| Formula | Case | Functional | Remark | Overall reaction energy, normalised to the number of atoms removed [eV] |
|---|---|---|---|---|
| fluorinated monoclinic HfO2(-111), with 18.3 F per nm² | reaction Hf* + 4 F* + 2 iPrOH(g) → Hf vacancy + HfF2(OiPr)2(g) + 2 HF(g) at a top Hf atom (originally bonded to 6 F; already out on the surface, 6.3 Å from its lattice site), in a rebuilt form of the surface, 1.31 nm² cell | RPBE//r²SCAN+rVV10 | r2SCAN+rVV10 missed its lab check on which materials etch; the surface has many rebuilt forms, and lower ones may exist; the surface is metastable, as it has a lower form | 1.84 |